First-principles data

At the r²SCAN+rVV10 level, the band of the torsion of OH bonded to Si (mixed with the rock of CH3 bonded to C; the higher in wavenumber of 2 such; one mode per cell) at the reacting site after the step O-H* + SiMe3(NEt2) → O-SiMe2(NEt2)* + CH4 on α-cristobalite SiO2(101) surface with 4.9 single silanol groups per nm² (cell area 1.6 nm²) (remark: such values missed their lab check in r2SCAN+rVV10; the product may have lower forms) shows a band position (harmonic approximation) of 1034 1/cm.
At the r²SCAN+rVV10 level, a gain peak (mostly the N-H stretch of hydrogen-bonded NH2 bonded to Si; the higher in wavenumber of 2 such) in the infrared difference spectrum (after less before, reacting groups only, field normal to the surface, 20 cm-1 line width) of the step N-Hf(NH2)(NMe2)2* + NH3 → N-Hf(NH2)2(NMe2)* + HNMe2 (earlier: Hf(NMe2)4 binds at N-H and loses NMe2 as HNMe2, then NH3 replaces the grafted group's NMe2 with NH2, releasing HNMe2) on β-phase Si3N4 (0001) surface with areal densities of 6.0 NH2/nm² and 6.0 NH/nm² (cell area 1.5 nm²) (remark: such values missed their lab check in r2SCAN+rVV10; the product may have lower forms) shows a band position (harmonic approximation) of 3545 1/cm.
At the rev-vdW-DF2 level, the band of the Hf-Cl stretch of Cl bonded to Hf (mixed with the antisymmetric Hf-O stretch of OH bonded to two Hf; Hf-O stretch of OH bonded to two Hf; 2 modes per cell) at the reacting site before the step O-H* + O-HfCl3* → (O)2HfCl2* + HCl (earlier: HfCl4 binds at O-H and loses Cl as HCl) on amorphous HfO2 with 6.7 OH/nm² (cell area 1.2 nm²) (remark: such values missed their lab check in r2SCAN+rVV10; one small patch, and a learned potential made the glass; less sure, as it couples to atoms that were held) shows an intensity-weighted mean harmonic frequency of 362 1/cm.
According to DFT (PBEsol), the band of the O-H stretch of weakly hydrogen-bonded OH bonded to Ga and In (one mode per cell) at the reacting site after the step O-H* + Si(OEt)4 → O-Si(OEt)3* + EtOH on amorphous InGaZnO4 with 6.9 OH/nm² (cell area 1.2 nm²) (remark: such values missed their lab check in r2SCAN+rVV10; one small patch, and a learned potential made the glass; the product may have lower forms) has a band position (harmonic approximation) of 3619 1/cm.
At the rev-vdW-DF2 level, the band of the Si-H stretch of SiH bonded to three Si (2 modes per cell) at the reacting site before the step Br* + H* → HBr(g) (at two bonded surface atoms (Ge-Br and Ge-H)) on otherwise hydrogen-terminated Si(110) surface (cell area 1.3 nm²) shows an intensity-weighted mean harmonic frequency of 2107 1/cm.